First-principles data

At the r²SCAN level, YbNiB4 [Pbam] shows a mean interband ε2 from 800 to 2500 nm of 35.
At the r2SCAN+rVV10 level, Y$_2$As [Cmcm, orthorhombic] shows a mean interband ε2 from 800 to 2500 nm of 24.